Calculated properties

Compound; Case; Functional; Remark; Result
OH-terminated β-Ga2O3(010) with 5.8 terminal and 5.8 bridging hydroxyls per nm²; "Ga atom (in C2H6Ga; bonded to 2 C, and to 2 O of the surface) of the adsorbed product of the step O-H* + GaMe3 → O-GaMe2* + CH4, surface concentration Γ = 0.73 nm⁻²"; HSE06 ΔSCF on r2SCAN+rVV10 geometries; "not checked against measurements; the product may have lower forms"; ΔEB(Ga 2p3/2) with Ga bonded to 3 C in gas-phase GaMe3 as zero -0.86 eV
bixbyite indium sesquioxide; substitutional Li on the In site, charge -1, spin 1/2, on the In site with 6 O at a mean 2.19 Å, about C1 symmetry, nucleus: In with 6 O at 2.13 to 2.26 Å, 2.26 Å from the atom with the most spin; r2SCAN on HSE06 geometries; this charge is never the stable one; "¹¹⁵In nuclear quadrupole coupling constant 160 MHz; Voronoi atomic spin population ρ -0.006 electrons"